First-principles data

| compound | symmetry | theory | remark | B/G | longitudinal sound velocity [km/s] | shear-wave speed cs [km/s] | average speed of sound [km/s] | Debye characteristic temperature [K] | minimum lattice contribution to the thermal conductivity [W m⁻¹ K⁻¹] |
|---|---|---|---|---|---|---|---|---|---|
| Ga₂Mg₃Sr | C2/m | DFT (r2SCAN) | metallic, and in good metals electrons carry most of the heat | 1.54 | 4.76 | 2.81 | 3.11 | 321 | 0.69 |
| olivine-type SnMn₂Se₄ | - | r2SCAN+rVV10 | - | 2.30 | 3.92 | 2.06 | 2.30 | 236 | 0.53 |
| Sc4ZnS2 | Cmcm | DFT (r2SCAN) | metallic, and in good metals electrons carry most of the heat | 1.92 | 6.30 | 3.49 | 3.89 | 430 | 1.0 |
| Ir₃Rh₃Mg₂B₄ | Pm | DFT (r2SCAN) | metallic, and in good metals electrons carry most of the heat | 2.01 | 5.75 | 3.15 | 3.51 | 450 | 1.2 |
| Ni₃FeP₄O₁₆ | Pm | r2SCAN+U | - | 1.15 | 5.95 | 3.77 | 4.15 | 559 | 1.5 |
| Pd₃TiSr₂As₄ | P4̄m2 | DFT (r2SCAN) | metallic, and in good metals electrons carry most of the heat | 2.94 | 4.35 | 2.11 | 2.37 | 259 | 0.64 |
| IrCoSr₂ | R3m | r2SCAN+rVV10 | metallic, and in good metals electrons carry most of the heat | 2.41 | 3.11 | 1.61 | 1.80 | 172 | 0.36 |
| La₄Ca₂Sb₃N₂ | I4/mmm | r2SCAN+rVV10 | metallic, and in good metals electrons carry most of the heat | 1.93 | 4.36 | 2.41 | 2.69 | 262 | 0.55 |
| tungsten monohydride (WH) | P6₃/mmc | DFT (r2SCAN) | metallic, and in good metals electrons carry most of the heat | 1.84 | 5.58 | 3.14 | 3.49 | 504 | 1.6 |
| TmIn | Pm-3m | DFT (r2SCAN) | metallic, and in good metals electrons carry most of the heat | 2.84 | 3.17 | 1.55 | 1.75 | 177 | 0.41 |
| VNb₂Te₄ | C2/m | DFT (r2SCAN) | metallic, and in good metals electrons carry most of the heat | 1.58 | 4.09 | 2.40 | 2.66 | 273 | 0.59 |
| AuPd₉Cr₂ | P4/mmm | DFT (r2SCAN) | metallic, and in good metals electrons carry most of the heat | 3.28 | 4.55 | 2.12 | 2.38 | 288 | 0.80 |